Calculated properties

With LDA+U, we obtain for CsKMoBr6 [F-43m] a magnetic moment per atom of 0.22 μB/atom.
With MVS, we obtain for Mg2Ti2Ir2InAl [P-4m2] (+0.5% biaxial strain in the (001) plane) a strong-absorption onset (α = 10 μm⁻¹) of 1.618 eV, an optical reflectance for 589 nm light of 57.76 %, a real part of the complex refractive index at 589 nm of 5.841, a k at 589 nm of 2.917, a real part of the complex refractive index at 193 nm of 1.506 and a k at 193 nm of 2.278.
Calculations on Zr3AlN [Cmcm] with HSEsol yield a volume per atom of 17.0 Å³/atom.
With r²SCAN, we obtain for ZnBr2 [I-42d, tetragonal] a cell length a of 5.828 Å, a length of lattice vector c of 10.68 Å, a density of 4.122 g cm⁻³ and an average nearest-neighbor distance ⟨d_NN⟩ of 2.423 Å. In experiments on ZnBr2 (orthorhombic), the density is 4.22 g/cm³ (295 K).
Calculations on ordered Al0.5Ga0.5N [P3m1, trigonal] with PET-OMAD-S+D3(BJ) (machine-learned potential) yield a ΔE vs. P-3m1 order of 2.646 meV atom⁻¹.
With PET-OMat-S (machine-learned potential), we obtain for MnPdPt2Ni2 [P2/m, monoclinic] a heat of formation of -0.13 eV/atom.
Calculations on Ga2Au2Sn [P3m1] with MS0 (remark: doubtful) yield an average DOS within approximately ±0.2 eV of the Fermi level of 0.408 states/eV per atom.
With HSE, we obtain for CsCuBr2I [I4/mmm] (remark: doubtful) a computed band-gap energy of 0.67 eV.
Calculations on Li3MgGa4 [P-4m2, tetragonal] with GGA-PBEsol yield an average DOS within approximately ±0.2 eV of the Fermi level of 0.351 states/eV per atom.
Calculations on Ca2MgPt4Al3 [P-4m2, tetragonal] with r²SCAN yield a volume per atom of 18.9 Å³/atom.
Calculations on Ga2BP2As [I-4m2] with r²SCAN yield a transverse sound velocity v_t of the polycrystalline aggregate of 3.894 km/s and a Θ_D (elastic) of 490.8 K.
With r²SCAN, we obtain for L12 NbCo3 [Pm-3m, cubic] (ε_[001] = -0.8%, uniaxial) a density of 9.620 g cm⁻³, an average nearest-neighbor distance ⟨d_NN⟩ of 2.539 Å, a minimum distance from Nb to its nearest neighbors of 2.539 Å, a longest Nb bond length in the first coordination shell of 2.553 Å and an average lateral strain of 0.262 %.